Simulation summary

[r2SCAN+U] Ni₂O₃ [No. 148]: density = 6.04 g/cm³, energy above competing phases = 41 meV/atom [experiment: Ni2O3 (phase not stated): density 4.83 g/cm³]